DFT results

tetragonal Ni2 Ru1 W1 [I-4m2, No. 119]; r2SCAN meta-GGA; phonon-limited resistivity at 300 K: 19.4 μΩ cm
trigonal C6 Nb2 Si3 Ta1 [P3m1, No. 156]; DFT (PBEsol); phonon-limited resistivity at 300 K: 101.1 μΩ cm
SrCdZn2Si2 [P-3m1]; DFT (PBEsol); phonon-limited resistivity at 300 K: 46.6 μΩ cm
tetragonal Al1 Nb1 Pd1 [I4mm, No. 107]; DFT (PBEsol); phonon-limited resistivity at 300 K: 12.3 μΩ cm
orthorhombic Mo2 Ni1 Pt1 [Pmmm, No. 47]; DFT (PBEsol); phonon-limited resistivity at 300 K: 16.5 μΩ cm
hexagonal Ni2 Sr1 Zn3 [P6/mmm, No. 191]; r2SCAN meta-GGA; phonon-limited resistivity at 300 K: 15.6 μΩ cm
trigonal Hf1 N4 Ti2 V1 [P3m1, No. 156]; DFT (PBEsol); phonon-limited resistivity at 300 K: 57.9 μΩ cm
Ca2AuZn3 [Cm]; r2SCAN meta-GGA; phonon-limited resistivity at 300 K: 28.5 μΩ cm
BaAu [R-3m]; DFT (PBEsol); phonon-limited resistivity at 300 K: 35.3 μΩ cm
orthorhombic Mo1 Ta1 V2 W2 [Amm2, No. 38]; DFT (PBEsol); phonon-limited resistivity at 300 K: 8.8 μΩ cm
tetragonal Rh2 Ru1 Ta1 [P4/mmm, No. 123], same cell size and shape as TaRh<sub>2</sub>Ni; DFT (PBEsol); phonon-limited resistivity at 300 K: 8.5 μΩ cm
L12 TiNi<sub>3</sub> [Pm-3m, No. 221]; r2SCAN meta-GGA (remark: doubtful: two programs disagree under PBEsol); phonon-limited resistivity at 300 K: 14.6 μΩ cm